DFT results

Crystal; Symmetry; System; Theory; Ir Mössbauer isomer shift with respect to iridium metal [mm/s]
IrRhRuNi; R3m, rhombohedral; 193Ir Mössbauer resonance; r²SCAN; 0.69